First-principles data

ωB97X-D3(BJ) gives the gas-phase ligand exchange BHCl₂ + BH₃ → BH₂Cl + BH₂Cl a reaction entropy at 298 K and 1 bar of 12.4 J/(mol K) and a zero-point contribution to the reaction enthalpy of 3.0 kJ/mol.